DFT results

amorphous InGaZnO4, O atom (bonded to 2 In, 1 Ga and 1 Zn at 1.98 to 2.25 Å), defect-free, quenched sample 4
functional: r2SCAN
remark: such values missed their lab check; a learned potential made the glass; the sign means little, as η is near 1
¹⁷O C_Q: 0.80 MHz
EFG asymmetry parameter η: 0.97